Computed values

Q: What does HSE06 give for tetragonal SnZn₂Cd₃ [P4/mmm]?
A: The bulk modulus is 53 GPa.

Q: What does PBEsol give for In2GaAlSb3As [P1]?
A: The bulk modulus is 50 GPa.

Task: estimate the MACE-MPA-0 (machine-learned potential) result for tetragonal Cu₂STe [P4̄m2].
Answer: bulk modulus 61 GPa

Task: estimate the MACE-MPA-0 (machine-learned potential) result for cubic InNiRhCd [F4̄3m].
Answer: bulk modulus 127 GPa

Task: estimate the PET-OMat-S+D3(BJ) (machine-learned potential) result for trigonal Cd₂SrH₆ [P3̄1m].
Answer: bulk modulus 38 GPa

Q: What does PBEsol give for tetragonal V₂Sr₃O₆ [I4/mmm] (remark: doubtful)?
A: The bulk modulus is 133 GPa.

Task: estimate the PET-OMAD-S (machine-learned potential) result for monoclinic TiSi₃O₈ [C2/m].
Answer: bulk modulus 267 GPa

Q: What does HSE06 give for Ba2AgP [R-3m]?
A: The bulk modulus is 21 GPa.

Q: What does PBEsol give for tetragonal CdMgSr₁₀ [I4/mmm]?
A: The bulk modulus is 15 GPa.

Task: estimate the PET-MAD-S 1.6 (machine-learned potential) result for tetragonal Ba₄H₄At₃Cl [I4mm].
Answer: bulk modulus 18 GPa

Q: What does rev-vdW-DF2 give for Hf2PdAl3 [R-3m]?
A: The bulk modulus is 135 GPa.

Task: estimate the HSE06 result for trigonal Ga₂Au₂ScCa [P3̄m1].
Answer: bulk modulus 75 GPa